Calculated properties

gaseous BMeEt, name: ethyl(methyl)boron | G0W0@ωB97X-D3(BJ)//ωB97X-D3(BJ) (remark: not checked against measurements) | BE of occupied level 1 (levels counted from the highest, degeneracies grouped): 7.4 eV | BE of occupied level 2 (levels counted from the highest, degeneracies grouped): 11.5 eV | BE of occupied level 3 (levels counted from the highest, degeneracies grouped): 11.7 eV | BE of occupied level 4 (levels counted from the highest, degeneracies grouped): 12.7 eV | BE of occupied level 5 (levels counted from the highest, degeneracies grouped): 12.9 eV | BE of occupied level 6 (levels counted from the highest, degeneracies grouped): 14.1 eV
Si(111) surface with every top-layer atom capped by a single Cl, one impact of a neutral 25 eV Ar atom, normal incidence, impact parameter 1.72 Å to Cl (2.1 Å above the top) and 1.72 Å to Si (at the top), slab at 0 K, depths below the host's highest atom, negative above it | r2SCAN molecular dynamics (remark: one trajectory, not a mean) | r(projectile–nearest atom) at t = 1.2 fs: 3.69 Å | r(projectile–nearest atom) at t = 7.1 fs: 3.13 Å | r(projectile–nearest atom) at t = 13 fs: 2.62 Å | r(projectile–nearest atom) at t = 19.1 fs: 2.21 Å | r(projectile–nearest atom) at t = 25.7 fs: 2.03 Å | r(projectile–nearest atom) at t = 32.9 fs: 2.26 Å
α-cristobalite SiO₂(101) with a single-silanol density of 4.9 nm⁻², reaction Mg-O-H* + Zr(NMe2)4 → Mg-O-Zr(NMe2)3* + HNMe2 (next cycle's ligand exchange; following O-H* + MgCp2 → O-Mg(C5H5)* + CpH and then O-Mg(C5H5)* + H2O → O-Mg(OH)* + CpH; the grafted Mg is bonded to two O and one OH of the surface), cell area 1.63 nm² | transition-state theory on RPBE//r2SCAN+rVV10 (remark: r2SCAN+rVV10 missed its lab check on barriers; a barrierless path may exist; a lower path may exist; the starting surface has a lower form) | log10 of the rate constant (s⁻¹) for reaction from the adsorbed state at 100 °C: 6.5 | log10 of the rate constant (s⁻¹) for reaction from the adsorbed state at 200 °C: 7.8 | log10 of the rate constant (s⁻¹) for reaction from the adsorbed state at 300 °C: 8.6 | log10 of the rate constant (s⁻¹) for reaction from the adsorbed state at 400 °C: 9.2
Ge(110), with one H on each top Ge atom, etch step (*Ge)(*GeH)2GeH + Cl2(g) → (*Ge)(*GeH)GeHCl + *GeHCl (Cl2 breaking the Ge-Ge chain bond), 1.36 nm² cell | rev-vdW-DF2//r2SCAN+rVV10 (remark: not checked against measurements) | reaction energy ΔEr (product relative to isolated reactants): -1.64 eV
RuSi (space group Pm3̄m, no. 221), lithium diffusion by exchange with a vacancy, occupying the Ru lattice site, associated with a missing Ru atom | RPBE on r2SCAN geometries (remark: not checked against measurements) | vacancy–solute binding energy, positive for attraction: 0.09 eV
Ti substituted on the Al site at the Al₃Sc (L1₂) Σ3 (112)[11̄0] symmetric tilt boundary, 1.22 solutes per nm² of boundary | r2SCAN + Landauer transport (remark: this method missed its lab check on pure metals' clean boundaries; may not be converged) | excess specific resistance relative to the clean boundary: -0.030 fΩ m² | specific resistance (resistance × area): 1.74 fΩ m² | average reflection probability R: 49.5 % | areal Landauer conductance: 0.2838 ×10¹⁵ S/m²
amorphous In-Zn-O with In:Zn = 1:5, O atom (bonded to 1 In and 2 Zn; 3.16 Å from the defect) at an O vacancy holding one H (charge -1; as H on metal; the missing O was bonded to 2 In and 2 Zn; nearest metals Zn at 1.8 Å, Zn at 2.0 Å, In at 2.3 Å, In at 2.7 Å and Zn at 3.4 Å) | LAK on r2SCAN geometries (remark: such values missed their lab check; a learned potential made the glass; it may ionize in a larger cell; metals trap two of the electrons, and in HSE06 such forms are almost never as stable as charge +1) | ¹⁷O quadrupole coupling constant (C_Q): 2.90 MHz
perovskite BaZrO3 with 1 Si for Zr in 8 formula units, stress-free, space group Cm, pseudocubic axes a ≤ b ≤ c, single domain at 0 K and fixed strain | r2SCAN+rVV10 with PBEsol's Born charges and ε∞ (remark: this method missed its lab check; functionals disagree over twofold along one direction; functionals disagree on how polar it is; the cell is polar, so this may be a frozen ferroelectric's response; its symmetry isn't settled) | min. principal dielectric constant (static): 45.9 | middle eigenvalue of the static dielectric tensor: 46.0 | static dielectric constant κ along the highest-permittivity principal axis: 51.1
amorphous 1:1:2 indium-gallium-zinc oxide, O atom (neighbours Ga at 1.82 Å (which has 3 O), Zn at 1.96 Å (4 O), In at 2.02 Å (4 O); 2.8 Å from the defect) at an O vacancy with one H 2.2 Å away (charge 0; as H on metal; the missing O was bonded to 2 Ga and 1 Zn; the metals nearest to the vacant site are Ga at 1.9 Å, Zn at 2.5 Å, Ga at 2.7 Å, Zn at 3.1 Å and Zn at 3.2 Å) | HSE06 on r2SCAN geometries (remark: a learned potential made the glass; this form is never the stable one in HSE06) | spin-up minus spin-down s-electron count in the atomic PAW sphere: 0.005 electrons | p-electron spin moment of the atom within its PAW sphere: 0.047 electrons
ordered In₀.₂₅Al₀.₇₅P (space group P4̄3m, no. 215), point defect Na_Al, ordered alloy, elemental reference states for all atomic chemical potentials | hybrid DFT (HSE06) (remark: not checked against measurements) | energy of formation for net charge -2 with the electron chemical potential at the VBM: 5.52 eV
In₂O₃ (amorphous), O atom (bonded to 3 In; 3.56 Å from the defect) at an O vacancy with one H 2.5 Å away (charge -1; as H on metal; the missing O was bonded to 3 In; the metals nearest to the vacant site are In at 1.7 Å, In at 2.0 Å, In at 2.5 Å, In at 3.3 Å and In at 4.0 Å) | DFT (r2SCAN) (remark: such values missed their lab check; a learned potential made the glass; it may ionize in a larger cell; metals trap two of the electrons, and in HSE06 such forms are almost never as stable as charge +1) | ¹⁷O quadrupole coupling constant (C_Q): 5.24 MHz | quadrupolar asymmetry: 0.19
clean InP(110) surface, N atom (in C6H18N3Sn; bonded to 2 C and Sn, and to In of the surface; one of 2 alike) of reacted Sn(NMe2)4 (split into C6H18N3Sn (on In) and C2H6N (on P)), coverage 0.68 × 10¹⁴ cm⁻² | HSE06 ΔSCF on r2SCAN+rVV10 geometries (remark: its lab check passed, but had no case like this; other products may be lower) | N 1s core-level binding energy (CLBE, from the surface's pre-adsorption vacuum level, aligned to one measured peak): 402.97 eV
Ta₂N (space group P3̄m1, no. 164), unsupported 0.98-nm-thick nanosheet with (0001) faces, made, atomic layers: 6, termination: Ta on N (both faces), unrelaxed first interlayer spacing: 1.26 Å, temperature: 300 K, current direction: [112̄0] | PBEsol on rescaled r2SCAN geometries (remark: not checked against measurements) | ballistic conductance per unit width: 8.51 G₀/nm | ballistic conductance per unit cross-sectional area: 0.677 ×10¹⁵ S/m² | ballistic conductance per unit area relative to bulk: 0.978 | relative conductivity σ/σ_bulk (constant-τ approximation, same τ for both): 0.749
gas-phase oxidative addition Rh(C₂H₄)₂(acac) + Si₂H₆ → Rh(C₂H₄)₂(SiH₃)₂(acac), acac: acetylacetonate | ωB97M-V//ωB97X-D3(BJ) | Eckart tunnelling correction κ for the highest-energy TS at 100 °C: 1 | Eckart tunnelling correction κ for the highest-energy TS at 200 °C: 1 | Eckart tunnelling correction κ for the highest-energy TS at 300 °C: 1 | Eckart tunnelling correction κ for the highest-energy TS at 400 °C: 1
amorphous 1:4:1 indium-gallium-zinc oxide, O atom (bonded to 2 Ga and 1 Zn; 2.16 Å from the defect) at interstitial H (charge -1; as a hydroxyl; nearest metals Ga at 2.5 Å, Ga at 2.7 Å, In at 2.7 Å, In at 2.7 Å and Zn at 2.8 Å) | LAK on r2SCAN geometries (remark: such values missed their lab check; a learned potential made the glass; metals trap two of the electrons, and in HSE06 such forms are almost never as stable as charge +1; includes a lasting rearrangement of the glass) | ¹⁷O quadrupole coupling constant (C_Q): 4.77 MHz
amorphous 2:3:1 indium-gallium-zinc oxide, O atom (bonded to 2 In, 1 Ga and 1 Zn; to 2 In and 1 Ga without the defect; 3.91 Å from the defect) at interstitial H (charge -1; as a hydroxyl; nearest metals Zn at 2.4 Å, Ga at 2.6 Å, In at 2.7 Å, In at 2.8 Å and Ga at 3.0 Å) | HSE06 on r2SCAN geometries (remark: such values missed their lab check; a learned potential made the glass; it may ionize in a larger cell; metals trap two of the electrons, and in HSE06 such forms are almost never as stable as charge +1) | ¹⁷O quadrupole coupling constant (C_Q): -3.38 MHz